Calculated properties

B1 NbC, geometry optimized at the r²SCAN level; DFT-r2SCAN; average Fermi velocity 8.58 ×10⁵ m/s
amorphous Ga-Zn oxide (Ga:Zn = 1:5), Ga atom (neighbours O at 1.81, 1.85 and 1.91 Å; nearest metal Zn at 2.76 Å; 1.59 Å from the defect) with the most spin in its sphere at an O vacancy (charge +1; the missing O was bonded to 2 Ga and 1 Zn; nearest metals Ga at 1.6 Å, Zn at 1.8 Å, Ga at 2.1 Å, Zn at 3.4 Å and Zn at 3.4 Å); LAK on r2SCAN geometries (remark: a learned potential made the glass; this form is never the stable one in HSE06); s-orbital spin population in the atom's PAW sphere 0.090 electrons; n_p↑ − n_p↓ within the atomic PAW sphere 0.109 electrons; d-projected spin population within the atomic PAW sphere 0.006 electrons
InGaZnO4 in non-crystalline form, reaction Ga-O + HF → Ga-F + H-O of one molecule with one Ga-O bond, attack on Ga with 5 O ligands, at one bond of length 1.91 Å selected for a low TS, leaving O attached to 2 Ga and 1 In at 104° and 105° relative to the bond; PBE0-D3(BJ) on r2SCAN+rVV10 geometries (remark: a learned potential made the glass; the molecule falls apart with no barrier); calculated cell bandgap at the Γ point after the reaction 3.33 eV
third transition state in the aqueous cleavage of the Si-O bond of SiF3-OSi(OH)2F (a cluster model of SiO2) by water (helped by H3PO4), 3 further explicit waters, etchant at 1 mol/L, associative path; at this point: Si-O breaks and H transfer; B3LYP-D4/C-PCM; Si–O distance to the leaving group 2.148 Å; magnitude of the imaginary wavenumber 116 cm⁻¹
clean Ru(0001), (cyclopentadienyl)tris(dimethylamido)hafnium adsorbed on a full inhibitor layer of pivalic acid (bound by tBuCOOH → C5H9O2* + ½ H2; 3.8 per nm²), less one molecule per cell,, surface cell area 1.57 nm²; r2SCAN+rVV10 (remark: not checked against measurements); adsorption energy for molecular (undissociated) adsorption, negative if favorable -0.75 eV
the aqueous equilibrium [Fe(NH3)(H2O)5]²⁺ + NH3 ⇌ [Fe(NH3)2(H2O)4]²⁺ + H2O; ωB97M-V/SMD//B3LYP-D4 with no outer waters (remark: this method missed its lab check; the method's mean absolute error on like measurements is 8.1 log units); binding constant expressed as log10 K at 25 °C 3.3; Δ_rG⦵(25 °C) -18.7 kJ/mol
V_O defect in the interface region of a-HfO2 on a-InGa3Zn2O8, 5.5 Å into the amorphous HfO2 from interface 2, total charge 0, reaction: the O vacancy + H2 → 2 H on its cations; RPBE (remark: one path at one site in one model; the H2 is bound to the site; may include a change elsewhere in the stack; more than one step, with one saddle converged; a lower spin state wasn't relaxed; not checked against measurements); transition-state energy, E_TS, with the bare neutral site and H2 in the gas phase as the energy zero 1.34 eV
ZrSi (Cmcm), Zr on Si's site paired with one Si vacancy; PBEsol + transition-state theory with r2SCAN vibrations (remark: the same calculation in r2SCAN missed its lab check on diffusion in compounds; a lower path may exist); log10 D_d ∥ b (defect diffusivity in cm²/s, T = 300 °C) -39.5
initially clean Si(100)-p(2×2) with buckled dimers after adsorption of 3.4 Br atoms per nm², 1.18 nm² supercell; rev-vdW-DF2//r2SCAN+rVV10 (remark: r2SCAN+rVV10 missed its lab check on level shifts); shift of the vacuum level from the unmodified surface, relative to the potential deep in the slab 0.32 eV
monoclinic HfO2, complex of interstitial O and a Si dopant on a Hf site (O_i–Si_Hf), charge -1, spin 1/2, about C1 symmetry, nucleus: Si with 4 O at 1.63 to 1.66 Å, part of the defect, 3.09 Å from the atom with the most spin; DD-PBE0 on HSE06 geometries (remark: this charge is never the stable one; the isotropic part lacks core polarization); A_iso(²⁹Si) 6.16 MHz; ²⁹Si anisotropic hyperfine parameter b (with A∥ = a + 2b) -2.34 MHz
Si-doped monoclinic HfO2 (P21/c) with 6.25% of cation sites substituted, in-plane cell vectors of the polar phase's (001) plane scaled by +2% biaxial strain, own orientation of lowest energy, one special quasi-random Hf30Si2O64 cell; DFT-r2SCAN (remark: not checked against measurements); shortest pseudocubic lattice parameter 5.097 Å; pseudocubic lattice parameter b_pc, with a_pc ≤ b_pc ≤ c_pc 5.107 Å; largest of the three pseudocubic cell lengths 5.404 Å
the reaction Zn(C2H5)2* + MoF6* → Zn(C2H5)2F* + MoF5* on Mo(110); optB88-vdW//rev-vdW-DF2 (remark: this method puts whole depositions too far uphill; an adsorbed state has a lower form, perhaps behind a barrier; a bond is so stretched that an adsorbate may be little more than its pieces); reaction energy with each species adsorbed separately -1.57 eV